Simulation summary

At the HSE06 hybrid DFT level, LaScZn₂ [P4/mmm, #123] shows an enthalpy of formation of -0.3 eV atom⁻¹. According to B3LYP, MgZnO2 [P-4m2] (-2% biaxial strain in the (001) plane) has a computed band gap E_g of 3.9 eV. Measurements on Mg0.5Zn0.5O (alloy) find a band gap of 4.5 eV (film). At the HSE06 hybrid DFT level, chalcopyrite ZnSiP₂ [I-42d, #122] (at 2.5 GPa) shows a computed band gap E_g of 2.0 eV. As measured, ZnSiP2 (chalcopyrite, I-42d) at ambient pressure has a band gap of 2.15 eV (single crystal, 77 K, pseudodirect, lowest of three valence bands, polarized optical absorption). At the PET-OMat-S (machine-learned potential) level, ScRuCoIn [F-43m, #216] shows a volume of 16 A^3/atom. At the r2SCAN meta-GGA level, YO [P6₃/mmc, #194] (remark: doubtful) shows an average electron speed at the Fermi level of 3.664 10⁵ m/s. According to r2SCAN meta-GGA, Ga₄SiGeS₂ [I-4, #82] has an enthalpy of formation of -0.4 eV atom⁻¹. According to r2SCAN+D4, Ba₂ZnO₂Br₂ [C2/m, #12] has an average ε_∞ of 3.518 and a n_∞ (orientational average) of 1.876. According to DFT (PBEsol), TlKF₂ [R-3m, #166] has an enthalpy of formation of -2.2 eV atom⁻¹. According to r2SCAN+D3(BJ), GaAl₅P₅As [Cm, #8] (+2% biaxial strain in the (001) plane, other dimensions held) has a strain energy of 10.90 meV atom⁻¹ and a mean in-plane normal stress in the tension-positive convention of 4.062 GPa. At the HSE06 hybrid DFT level, HCdOF [Pnma, #62] shows a volume of 12 A^3/atom. At the HSE06 hybrid DFT level, LaScNi₂Ga₂ [C2/m, #12] shows a volume of 18 A^3/atom. According to r2SCAN+rVV10, AgCuMgSiTe₄ [I-4, #82] (on the lattice of AgCuCdSiTe4) has a computed band gap E_g of 1.0 eV.